At the r²SCAN+rVV10 level, a neutral Br interstitial in Cs3RbBr4 (I4/mmm) (32-atom cell) shows a net spin magnetic moment per cell of 1 μB and a maximum local spin moment of 0.464 μB. At the vdW-DF-cx level, Sb substituting for Mg (4-fold site) in Mg2TiO4 (P4122) (1 in 8) shows a net spin magnetic moment per cell of 1 μB and a maximum local spin moment of 0.398 μB. According to DFT-r2SCAN, Al at the Hg position in Rb2K2HgP2 (R-3m) (1/4 substitution) (remark: doubtful: the moment doesn't fit the electron count, so bands are partly filled on this k-mesh) has a net spin magnetic moment per cell of 0.749 μB and a maximum local spin moment of 0.033 μB. At the DFT-r2SCAN level, Br substituting for O (next to 2 Ba and 4 Sr) in BaSr3O4 (Pm-3m) (1 in 16) (remark: doubtful: the moment doesn't fit the electron count, so bands are partly filled on this k-mesh) shows a net spin magnetic moment per cell of 0.689 μB and a maximum local spin moment of 0.016 μB. According to DFT-PBEsol, Al substituting for Ta in Ta2O5 (Pmmn) (25% Al) (remark: doubtful: the moment doesn't fit the electron count, so bands are partly filled on this k-mesh) has a net spin magnetic moment per cell of 1.738 μB and a maximum local spin moment of 0.902 μB. According to DFT-HSE06, Cu at the Al position in cubic aluminium arsenide (1/16 substitution) (remark: doubtful) has a net spin magnetic moment per cell of 0.250 μB and a maximum local spin moment of 0.035 μB. At the DFT (LDA) level, Bi at the Te position in MnZn3Te4 (P-42m) (1/16 substitution) shows a net spin magnetic moment per cell of 0.996 μB and a maximum local spin moment of 4.558 μB. At the PBEsol+SOC level, a neutral P self-interstitial in MgV2P2O10 (C2/m) (30 atoms per supercell) shows a net spin magnetic moment per cell of 7 μB, a maximum local spin moment of 2.163 μB and a maximum absolute site-resolved orbital moment m_orb of 0.066 μB. According to DFT-r2SCAN, Ir at the Sn position in CaSnO3 (calcium metastannate) (R-3) (1/8 substitution) has a net spin magnetic moment per cell of 1 μB. At the DFT-HSE06 level, a neutral vacancy on the Se sublattice (next to 3 Mo) in a sheet of NbMo2Se6 (27 atoms per supercell) (remark: doubtful) shows a net spin magnetic moment per cell of 0.000 μB and a maximum local spin moment of 0.000 μB. According to r²SCAN+D3(BJ), a neutral vacancy on the B sublattice (site 1 of 2) in Cd3B2O6 (P-1) (44 atoms per supercell) has a net spin magnetic moment per cell of 1 μB and a maximum local spin moment of 0.325 μB. According to vdW-DF-cx, Sc substituting for Sr in SrMgSi (Pnma) (1 in 16) (remark: doubtful) has a net spin magnetic moment per cell of 0.001 μB and a maximum local spin moment of 0.000 μB. At the DFT-r2SCAN level, W at the Bi position in eulytite (bismuth orthosilicate) (1/8 substitution) shows a net spin magnetic moment per cell of 3 μB. According to DFT-PBEsol, Au at the Si position (site 3 of 3) in moissanite-6H (carborundum) (1/24 substitution) (remark: doubtful: the moment doesn't fit the electron count, so bands are partly filled on this k-mesh) has a net spin magnetic moment per cell of 0.846 μB and a maximum local spin moment of 0.136 μB. According to DFT-PBEsol, a neutral Ca-on-Co antisite in Ca2CoTeO6 (P21/c) (40-atom cell) has a net spin magnetic moment per cell of 9 μB and a maximum local spin moment of 2.496 μB. According to MVS, Si at the Al position (4-fold site) in MgInAlO4 (Cm) (1/4 substitution) (remark: doubtful) has a net spin magnetic moment per cell of 0.121 μB and a maximum local spin moment of 0.028 μB. According to r²SCAN+rVV10, P at the O position (site 4 of 4) in haradaite (SrVSi2O7) (1/28 substitution) has a net spin magnetic moment per cell of 3 μB and a maximum local spin moment of 0.779 μB. At the HISS level, Fe at the Bi position in Bi2O2Te (bismuth oxytelluride) (I4/mmm) (1/10 substitution) shows a net spin magnetic moment per cell of 3.219 μB and a maximum local spin moment of 3.519 μB. According to DFT-HSE06, a neutral Mn-on-vanadium antisite (site 1 of 2) in Mn2V3O8 (C2/m) (26 atoms per supercell) has a net spin magnetic moment per cell of 28 μB and a maximum local spin moment of 4.554 μB. At the DFT-r2SCAN level, a neutral vacancy on the Al sublattice (site 1 of 2) in In4GaAl2P7 (Imm2) (28 atoms per supercell) shows a net spin magnetic moment per cell of 1 μB and a maximum local spin moment of 0.206 μB. At the r²SCAN+D3(BJ)-ATM level, ZnAg5Nb2S8 (C222) (two solute atoms far from each other) shows a net spin magnetic moment per cell of 2 μB and a maximum local spin moment of 0.293 μB. At the r²SCAN+rVV10 level, Ni at the Sn position in herzenbergite (stannous sulfide) (1/16 substitution) shows a net spin magnetic moment per cell of 2 μB and a maximum local spin moment of 1.329 μB. According to DFT-r2SCAN, a neutral Sc vacancy (site 1 of 2) in Y2ScInN4 (C2/m) (32-atom cell) has a net spin magnetic moment per cell of 3 μB and a maximum local spin moment of 0.468 μB. At the DFT (LDA) level, Re at the Os position in Li4OsH6 (R-3c) (1/4 substitution) shows a net spin magnetic moment per cell of 1 μB and a maximum local spin moment of 0.686 μB. At the PBEsol+SOC level, Bi substituting for S (next to 2 Co, 1 Cr and 1 Mg) in MgCoCrS4 (Imma) (1 in 16) (remark: doubtful: the moment doesn't fit the electron count, so bands are partly filled on this k-mesh) shows a net spin magnetic moment per cell of 12.83 μB, a maximum local spin moment of 2.949 μB and a maximum absolute site-resolved orbital moment m_orb of 0.076 μB. According to DFT-PBEsol, Hf substituting for La in NaCaLaF6 (P3) (1 in 6) has a net spin magnetic moment per cell of 0.926 μB and a maximum local spin moment of 0.147 μB. At the DFT-r2SCAN level, a neutral Ga-on-P antisite in Ga3AlPAs3 (Pmm2) (32 atoms per supercell) (remark: doubtful) shows a net spin magnetic moment per cell of 0.296 μB and a maximum local spin moment of 0.050 μB. At the PBEsol+SOC level, a neutral vacancy on the Mg sublattice (site 1 of 3) in Mg5Ni3O8 (R-3m) (32 atoms per supercell) shows a net spin magnetic moment per cell of 10 μB, a maximum local spin moment of 1.498 μB and a maximum absolute site-resolved orbital moment m_orb of 0.144 μB. At the DFT-r2SCAN level, N substituting for O (5-fold site) in Sr2ScNbO6 (C2/m) (1 in 24) shows a net spin magnetic moment per cell of 1 μB and a maximum local spin moment of 0.666 μB. At the r²SCAN+D3(BJ)-ATM level, Ir at the Si position in SiC2N4 (Pn-3m) (1/8 substitution) shows a net spin magnetic moment per cell of 1 μB and a maximum local spin moment of 0.487 μB. At the r²SCAN+D3(BJ) level, Cl substituting for O (2-fold site) in KN2O2SF5 (P21/m) (1 in 8) shows a net spin magnetic moment per cell of 1 μB and a maximum local spin moment of 0.298 μB. According to DFT-HSE06, Li at the vanadium position in spinel Mg2VO4 (dopant: Li, 12.5%) has a net spin magnetic moment per cell of 4 μB and a maximum local spin moment of 0.952 μB.